With r²SCAN, we obtain for Bi2TiO5 (Pnma) a distance to the next valence band of 0.00 eV.
With r²SCAN shifted to the HSE06 gap + spin-orbit coupling, we obtain for Ra₃SrTe₄ (Cmmm) a calculated onset above band gap of 0.26 eV, an onset of direct absorption at 10 per μm of 3.22 eV, a direct absorption at 589 nm of 0.00 per μm and an efficiency of an ideal solar cell 0.5 μm thick by direct absorption of 12.8 %.
Calculations on C₁₅H₁₂N₂OS (P1̄) with r²SCAN+rVV10 yield a mean Bader charge (C) of 0.17 e, a mean Bader charge (H) of 0.10 e, a mean Bader charge (O) of -1.22 e, a mean Bader charge (N) of -1.29 e and a mean Bader charge (S) of 0.00 e.
With r²SCAN, we obtain for YNi2Zn2 (I4/mmm) a mean Bader basin volume (Y) of 15.4 Å³, a mean Bader basin volume (Ni) of 16.1 Å³ and a mean Bader basin volume (Zn) of 15.6 Å³.
With r²SCAN+rVV10, we obtain for RbCeNiS₃ (Cmcm) a volume of 25 Å³ per atom.
Calculations on LaMg₂Ga₄ (Immm) with r²SCAN yield a permittivity at 633 nm (ε1) of 4.8 and a permittivity at 633 nm (ε2) of 23.
Calculations on MnAu₄Al (C2/m) with r²SCAN yield an elastic constant (C11) of 194 GPa, an elastic constant (C12) of 128 GPa, an elastic constant (C13) of 109 GPa, an elastic constant (C22) of 150 GPa, an elastic constant (C23) of 134 GPa and an elastic constant (C33) of 167 GPa.
Calculations on Bi3AsTe3 (P21/m) with r²SCAN+rVV10 yield a bulk modulus of 29 GPa.
Calculations on Y₅RuCu₄ (P4/mmm) with r²SCAN yield a reflectance (450 nm) of 39 %, a reflectance (550 nm) of 46 %, a reflectance (633 nm) of 51 % and a reflectance (650 nm) of 51 %.
With r²SCAN, we obtain for FeZr₂S₄ (Cm) a largest spin moment within a sphere of 2.55 μB.
With r²SCAN, we obtain for Mg₂NiAg (P4/mmm) a plasma frequency of 6.78 eV, a rms Fermi velocity of 8.11 ×10⁵ m/s, a resistivity times mean free path of 9.34 ×10⁻¹⁶ Ω m², a lowest plasma frequency of 5.95 eV, a highest plasma frequency of 7.17 eV and a resistivity times mean free path along best axis of 8.29 ×10⁻¹⁶ Ω m².
With r²SCAN + spin-orbit coupling, we obtain for Cs₄PbMg₃F₁₂ (R3̄m) a valence spin splitting of 0.00 meV, a valence spin splitting coefficient α of 0.00 eV Å, a conduction spin splitting of 0.00 meV and a conduction spin splitting coefficient α of 0.00 eV Å.